Calculated properties

Crystal, Space group, Functional, Remark, Result
PbS(100) on Sc2O3(100), -, r2SCAN+rVV10, -, separation work 1.18 J m-2; shortest interatomic distance across the interface 2.21 Å; interface dipole 1.35 eV
Pm-3m Ba3SnO(110) on P63/mmc Sm(0001), -, r2SCAN+rVV10, -, separation work 0.811 J m-2; shortest interatomic distance across the interface 3.23 Å; junction contact potential -1.55 eV
trigonal CaZn2P2 (calcium zinc phosphide), P-3m1, "HSE06 with spin-orbit coupling where it matters, averaged at 300 K, over all directions", -, average hole effective mass (HSE06) 0.43 mₑ
V(110) on MgAl2O4(001) (spinel structure), -, r2SCAN+rVV10, this method failed a lab check: a work of adhesion's change between two substrates, ideal work of separation (W_sep) 1.23 J m-2; work of adhesion (capped at twice the metal surface energy) 1.23 J m-2; contact angle 125 degrees
MgS/Zn0.25Mg0.75S on GaAs(001), -, HSE06 + SOC, -, ΔEc (Zn0.25Mg0.75S relative to MgS) -0.159 eV; ΔEv (MgS relative to Zn0.25Mg0.75S) -0.319 eV; calculated bandgap of MgS 4.53 eV; calculated bandgap of Zn0.25Mg0.75S 4.06 eV
InP/InAs0.5625P0.4375 on InP(001), -, HSE06 + SOC, -, ΔEc (InAs0.5625P0.4375 relative to InP) -0.261 eV; ΔEv (InP relative to InAs0.5625P0.4375) -0.357 eV; calculated bandgap of InP 1.38 eV; calculated bandgap of InAs0.5625P0.4375 0.767 eV
P4/mmm FePd(100) on Pnma YAlO3(001), -, r2SCAN+rVV10, this method failed a lab check: work of separation, separation work 1.68 J m-2
Pm-3m ZrRu(100) on P-6m2 MoP(10-10), -, r2SCAN+rVV10, -, separation work 4.94 J m-2; shortest interatomic distance across the interface 2.62 Å; junction contact potential -1.19 eV